Simulation summary

## trigonal AgRhS2 (P3m1)
DFT-r2SCAN results
me*: 0.31 m₀

## monoclinic Rb4HFBr2 (P2/m)
DFT-PBEsol results
remark: without LO-TO splitting
maximum zone-center phonon frequency (no LO-TO splitting): 542 1/cm

## trigonal AlB2N3 (P3m1), -1% equibiaxial strain in (11-20)
DFT-PBEsol results
calculated electronic band gap: 2.79 eV

## In3P2As (P-4m2)
DFT-PBEsol results
shear modulus (VRH average): 30.26 GPa
VRH Young's modulus: 78.27 GPa
C11: 110.4 GPa
C12: 29.10 GPa
C13: 49.82 GPa